Computed values

Si4TeSe7 [P2] by r²SCAN => volume 27.5 Å³/atom
Nb4TiSe8 [P63/mmc] by r2SCAN+rVV10 => total magnetic moment per atom 0.02 μB per atom